Simulation summary

Task: estimate the HSE06 result for Mg$_{2}$MnTeO$_{6}$ [P1, No. 1] (uud state).
Answer: calculated energy gap 2.36 eV

Task: estimate the HSE12 result for spinel ZnGa2O4 [Fd-3m].
Answer: calculated energy gap 4.87 eV

Task: estimate the r2SCAN result for TaSbRh6 [P4/mmm] (-1.2% uniaxial strain along [110]).
Answer: calculated energy gap 0.00 eV

Task: estimate the HSE06 result for VRh [P4/mmm] (+1% uniaxial strain along [100]).
Answer: calculated energy gap 0.00 eV

Q: What does LDA+SOC give for As$_{2}$SSe$_{2}$ [C2/m, No. 12]?
A: The calculated energy gap is 0.48 eV.
In experiments on As2SSe2 (amorphous), the optical gap is 1.62 eV (298 K, photon energy where absorption coefficient is about 8 cm-1, optical transmission).

Q: What does r2SCAN give for MoRuCo2 [I4/mmm] (on the lattice of TaRuCo2)?
A: The calculated energy gap is 0.00 eV.

Task: estimate the PBEsol result for Ir$_{2}$Cu$_{3}$Al$_{3}$ [P3m1, No. 156] (under biaxial strain of +0.5% in the (0001) plane).
Answer: calculated energy gap 0.00 eV

Task: estimate the HSE06 result for ZrS [P4/nmm] (+2% uniaxial strain along [100], other dimensions held).
Answer: calculated energy gap 0.00 eV
When unstrained ZrS (NaCl type, Fm-3m) is measured, the band gap is 0 eV (a metal, no gap).

Q: What does optB88-vdW give for Au$_{4}$Ag$_{3}$ [Immm, No. 71]?
A: The calculated energy gap is 0.00 eV.

Task: estimate the HSE06 result for MgHgPb$_{2}$As$_{4}$ [I$\bar{4}$, No. 82] (under biaxial strain of +0.5% in the (001) plane).
Answer: calculated energy gap 0.00 eV

Q: What does HSE12s+SOC give for Ca2La2Pd2CuAg [Cm] (at 0.5 GPa)?
A: The calculated energy gap is 0.00 eV.

Task: estimate the HSE06 result for zavaritskite (bismuth oxyfluoride).
Answer: calculated energy gap 3.83 eV
Experiment gives it a band gap of 3.64 eV.

Q: What does HSE06 give for Cd$_{3}$Sn$_{3}$S$_{4}$Se$_{2}$ [C2/m, No. 12] (fixed Pb$_{3}$Sn$_{3}$S$_{4}$Se$_{2}$ cell)?
A: The calculated energy gap is 0.97 eV.

Q: What does GW (G0W0@HSE06) give for Pb3CdSe4 [Amm2] (at 4 GPa)?
A: The calculated energy gap is 0.75 eV.

Q: What does LDA give for C$_{18}$H$_{8}$N$_{4}$O$_{2}$ [C2/m, No. 12] (at 4 GPa)?
A: The calculated energy gap is 0.81 eV.

Q: What does r2SCAN give for SrCuCrS$_{3}$ [P2$_{1}$/m, No. 11] (parallel (FM) spin order)?
A: The calculated energy gap is 0.44 eV.

Task: estimate the PBEsol result for β-cesium lead bromide (+2.4% (001) biaxial strain, out-of-plane dimension fixed).
Answer: calculated energy gap 1.71 eV

Task: estimate the rev-vdW-DF2 result for CTe$_{2}$ (carbon ditelluride) [P4$_{2}$/mnm, No. 136].
Answer: calculated energy gap 0.51 eV

Task: estimate the rev-vdW-DF2 result for PdSnTeSe$_{3}$ [P2$_{1}$, No. 4].
Answer: calculated energy gap 0.16 eV

Q: What does TASK give for BaRhO$_{6}$Br [P312, No. 149]?
A: The calculated energy gap is 1.00 eV.

Task: estimate the GW (G0W0@r²SCAN) result for Pb$_{2}$HfZrO$_{6}$ [P4/mmm, No. 123] (fixed Pb$_{2}$HfTiO$_{6}$ cell).
Answer: calculated energy gap 3.04 eV

Q: What does HSE06 give for TiPtS$_{2}$Se$_{2}$ [P$\bar{3}$m1, No. 164] (fixed TiSnS$_{2}$Se$_{2}$ cell)?
A: The calculated energy gap is 0.60 eV.

Task: estimate the r2SCAN result for Mo$_{2}$TaVSe$_{8}$ [Pmm2, No. 25].
Answer: calculated energy gap 0.00 eV

Q: What does PBEsol+DMFT give for Mn$_{2}$HgGa [P4/mmm, No. 123]?
A: The calculated energy gap is 0.00 eV.